Computed values

Task: estimate the ωB97M-V/SMD//B3LYP-D4 with no outer waters result for the aqueous equilibrium [Au(C2H5NO2)(OH)(H2O)2]²⁺ + C2H4NO2⁻ ⇌ [Au(C2H4NO2)2]⁺ + 3 H2O (ligand, in any protonation state: glycinate) (remark: this method missed its lab check; the method's mean absolute error on like measurements is 9.3 log units).
Answer: log10 of the stability constant at 25 °C 35.4 and ΔG° of reaction at 25 °C -201.8 kJ mol⁻¹

Task: estimate the LC-ωPBE-D3(BJ)/SMD//B3LYP-D4 with no outer waters result for the reaction [GaI(H2O)5]²⁺(aq) + I⁻(aq) ⇌ [GaI2(H2O)4]⁺(aq) + H2O (remark: the same calculation in ωB97M-V/SMD missed its lab check; the method's mean absolute error on like measurements is 10.4 log units).
Answer: log10 of the stability constant at 25 °C 2.4

Q: What does PBE0-D3(BJ)/SMD//B3LYP-D4 with 12 explicit outer waters give for the aqueous complexation [Fe(C6H4O2)2(H2O)2]⁻ + C6H4O2²⁻ = [Fe(C6H4O2)3]³⁻ + 2 H2O (ligand, in any protonation state: catecholate) (remark: the same calculation in ωB97M-V/SMD missed its lab check; the method's mean absolute error on like measurements is 3.3 log units)?
A: The log10 of the stability constant at 25 °C is 10.8.

Q: What does DLPNO-CCSD(T)/CBS//B3LYP-D4 plus ωB97M-V/SMD solvation with no outer waters give for the aqueous equilibrium [Sn(C3H2O4)(H2O)2] + C3H2O4²⁻ ⇌ [Sn(C3H2O4)2]²⁻ + 2 H2O (ligand, in any protonation state: malonate) (remark: the same calculation in ωB97M-V/SMD missed its lab check; the method's mean absolute error on like measurements is 9.5 log units)?
A: The log10 of the stability constant at 25 °C is 11.9.

Task: estimate the r2SCAN-D4/SMD//B3LYP-D4 with 12 explicit outer waters result for the reaction of [Ce(H2O)8]³⁺ with CH4N2O in water to yield [Ce(CH4N2O)(H2O)7]³⁺ and H2O (ligand, in any protonation state: urea) (remark: the same calculation in ωB97M-V/SMD missed its lab check; the method's mean absolute error on like measurements is 2.9 log units; Ce's f orbital was held fixed, which can move it by several kJ/mol).
Answer: log10 of the stability constant at 25 °C 2.2

Q: What does ωB97M-V/SMD//B3LYP-D4 with no outer waters give for the complexation equilibrium [Sn(H3SiO4)(H2O)4]⁺ + H3SiO4⁻ ⇄ [Sn(H3SiO4)2(H2O)2] + 2 H2O in water (ligand, in any protonation state: silicate) (remark: this method missed its lab check; the method's mean absolute error on like measurements is 9.3 log units)?
A: The log10 of the stability constant at 25 °C is 15.6 and the ΔG° of reaction at 25 °C is -89.1 kJ mol⁻¹.

Q: What does PBE0-D3(BJ)/SMD//B3LYP-D4 with no outer waters give for the aqueous equilibrium [Ce(H2O)9]⁴⁺ + C6H5O7³⁻ ⇌ [Ce(C6H5O7)(H2O)5]⁺ + 4 H2O (ligand, in any protonation state: citrate) (remark: the same calculation in ωB97M-V/SMD missed its lab check; the method's mean absolute error on like measurements is 10.0 log units)?
A: The log10 of the stability constant at 25 °C is 46.7.

Task: estimate the LC-ωPBE-D3(BJ)/SMD//B3LYP-D4 with no outer waters result for the reaction [InBr(H2O)5]²⁺(aq) + Br⁻(aq) ⇌ [InBr2(H2O)4]⁺(aq) + H2O (remark: the same calculation in ωB97M-V/SMD missed its lab check; the method's mean absolute error on like measurements is 10.4 log units).
Answer: log10 of the stability constant at 25 °C 10.8